Simulation summary

compound	space group	system	method	calculated band gap [eV]
trigonal WTaS₂Se₂	P3m1	(0001) biaxial strain, ε_∥ = +3%, ε_⊥ = 0	PBE	0.0
hexagonal AlNbTiC	P6̄m2	-0.5% isotropic strain within the (0001) plane	PBE	0.0